DFT results

Q: What does DFT-r2SCAN give for ScNi9Sb2 [P4/mmm]?
A: The enthalpy of formation is -0.20 eV/atom.

Task: estimate the r2SCAN shifted to the HSE06 gap result for Na3Ir(NO2)6 [R-3m].
Answer: direct absorption edge (α = 1 μm⁻¹) 4.55 eV, calculated onset–gap separation (E_onset − E_gap) 0.13 eV, direct absorption edge (α = 10 μm⁻¹) 4.93 eV, optical absorption coefficient for vertical transitions at a wavelength of 589 nm 0.00 per μm and photovoltaic efficiency limit of a 0.5 μm film from direct optical transitions 0.0 %